Simulation summary

We ran vdW-DF2 on NbRh2Zn (space group Fm-3m) and found that its density of states within about 0.2 eV of the Fermi level is 0.934 states/eV per atom and its mean Fermi velocity is 2.407 10⁵ m/s.

We ran vdW-DF3-opt2 on NbZrSTe3 (space group P3m1) and found that its density of states within about 0.2 eV of the Fermi level is 0.720 states/eV per atom.